Simulation summary

1. Cd4ZnS5 (I-4): DD-r2SCANH with spin-orbit coupling theoretical bandgap energy 2.80 eV
2. monoclinic YSb3Te6 (P21/m): HSE06 theoretical bandgap energy 0.70 eV